DFT (r2SCAN) run on amorphous In-Ga-Zn oxide (In:Ga:Zn = 2:1:3), Zn atom (with a share of the trapped electrons; neighbours O at 1.95 and 2.01 Å; nearest metal Zn at 2.43 Å; 1.57 Å from the defect) at an O vacancy (charge 0; the missing O was bonded to 1 In, 1 Ga and 2 Zn; nearest metals Zn at 1.6 Å, Zn at 1.6 Å, In at 2.0 Å, Ga at 2.3 Å and Zn at 3.3 Å) (remark: such values missed their lab check; a learned potential made the glass) finished: nuclear quadrupole coupling constant C_Q of ⁶⁷Zn = 36.5 MHz, η (EFG) = 0.43
HSE06 on r2SCAN geometries run on amorphous InGaZnO_x (In/Ga/Zn molar ratio 3/2/1), Zn atom (bonded to 4 O; 3.68 Å from the defect) at an O vacancy with one H 6.8 Å away (charge +1; as H on metal; the missing O was bonded to 2 In, 1 Ga and 1 Zn; the metals nearest to the vacant site are Zn at 1.9 Å, In at 1.9 Å, Ga at 2.3 Å, In at 2.5 Å and In at 3.4 Å) (remark: such values missed their lab check; a learned potential made the glass; includes a lasting rearrangement of the glass) finished: nuclear quadrupole coupling constant C_Q of ⁶⁷Zn = 20.4 MHz
DFT (r2SCAN) run on amorphous Ga-Zn oxide (Ga:Zn = 1:2), Zn atom (bonded to 4 O; 2.66 Å from the defect) at interstitial H (charge +1; as a hydroxyl; nearest metals Zn at 2.4 Å, Ga at 2.4 Å, Zn at 2.5 Å, Zn at 2.7 Å and Ga at 2.9 Å) (remark: such values missed their lab check; a learned potential made the glass) finished: nuclear quadrupole coupling constant C_Q of ⁶⁷Zn = 24.5 MHz, η (EFG) = 0.62
DFT (r2SCAN) run on amorphous InGaZnO_x (In/Ga/Zn molar ratio 1/3/6), Zn atom (bonded to 4 O; 2.86 Å from the defect) at an O vacancy (charge +2; the missing O was bonded to 1 In and 3 Zn; nearest metals Zn at 2.0 Å, Zn at 2.0 Å, In at 2.4 Å, Zn at 2.5 Å and Zn at 2.9 Å) (remark: such values missed their lab check; a learned potential made the glass) finished: nuclear quadrupole coupling constant C_Q of ⁶⁷Zn = -30.9 MHz, η (EFG) = 0.77